{"formula": "BaCaAu2Ga2", "sg": "P-3m1", "xc": "r²SCAN", "Im ε_inter at ħω = 0.5 eV": 23, "Im ε_inter at ħω = 0.75 eV": 16, "Im ε_inter at ħω = 1 eV": 15, "Im ε_inter at ħω = 1.25 eV": 18, "Im ε_inter at ħω = 1.5 eV": 26, "Im ε_inter at ħω = 2 eV": 18}
{"formula": "CaAu2GaAl", "sg": "P4/nmm", "xc": "r²SCAN", "Im ε_inter at ħω = 0.5 eV": 90, "Im ε_inter at ħω = 0.75 eV": 70, "Im ε_inter at ħω = 1 eV": 48, "Im ε_inter at ħω = 1.25 eV": 30, "Im ε_inter at ħω = 1.5 eV": 22, "Im ε_inter at ħω = 2 eV": 14}
{"formula": "Zr2RhB6", "sg": "Pbam", "xc": "r²SCAN", "Im ε_inter at ħω = 0.5 eV": 86, "Im ε_inter at ħω = 0.75 eV": 51, "Im ε_inter at ħω = 1 eV": 39, "Im ε_inter at ħω = 1.25 eV": 28, "Im ε_inter at ħω = 1.5 eV": 21, "Im ε_inter at ħω = 2 eV": 17}
{"formula": "Y4PTe2S", "sg": "No. 10", "xc": "r²SCAN+rVV10", "Im ε_inter at ħω = 0.5 eV": 33, "Im ε_inter at ħω = 0.75 eV": 32, "Im ε_inter at ħω = 1 eV": 8.9, "Im ε_inter at ħω = 1.25 eV": 4.2, "Im ε_inter at ħω = 1.5 eV": 3.9, "Im ε_inter at ħω = 2 eV": 9.7}
{"formula": "CoIr3", "sg": "No. 139", "xc": "r²SCAN", "Im ε_inter at ħω = 0.5 eV": 82, "Im ε_inter at ħω = 0.75 eV": 75, "Im ε_inter at ħω = 1 eV": 59, "Im ε_inter at ħω = 1.25 eV": 59, "Im ε_inter at ħω = 1.5 eV": 55, "Im ε_inter at ħω = 2 eV": 45}
{"formula": "ZrAuZn2", "sg": "No. 216", "xc": "r²SCAN", "Im ε_inter at ħω = 3 eV": 18, "Im ε_inter at ħω = 5 eV": 9.2}
{"formula": "FeCo2", "sg": "I4/mmm", "xc": "r²SCAN", "Im ε_inter at ħω = 0.5 eV": 24, "Im ε_inter at ħω = 0.75 eV": 19, "Im ε_inter at ħω = 1 eV": 16, "Im ε_inter at ħω = 1.25 eV": 20, "Im ε_inter at ħω = 1.5 eV": 16, "Im ε_inter at ħω = 2 eV": 14}
{"formula": "Ag4SiTe5", "sg": "I4", "xc": "r²SCAN+rVV10", "Im ε_inter at ħω = 3 eV": 10, "Im ε_inter at ħω = 5 eV": 6.7}